Computed values

4H-SiC (P63mc), O on C's site next to interstitial O, 4H polytype, charge +1, spin 1/2, on the hexagonal site of C, about Cs symmetry, nucleus: Si with 4 C at 1.87 to 1.89 Å, 2.98 Å from the atom with the most spin / r²SCAN on HSE06 geometries (remark: this charge is never the stable one; the isotropic part lacks core polarization) / ²⁹Si isotropic hf coupling (A<sub>xx</sub> + A<sub>yy</sub> + A<sub>zz</sub>)/3 -31.3 MHz / anisotropic ²⁹Si hyperfine constant b (A∥ = a + 2b) -3.15 MHz